{"formula": "TiHf4NbC6", "sg": "P3m1", "case": "Zr substituting for Hf (site 1 of 4), 1 in 16", "xc": "LDA", "D(E) averaged from about 0.4 eV below to about 0.4 eV above EF [states/eV per atom]": 0.215}
{"formula": "Y2NiZn", "sg": "Fm-3m", "case": "(110)-oriented surface, thickness t = 9.7 Å", "xc": "LDA", "electron work function [eV]": 2.7}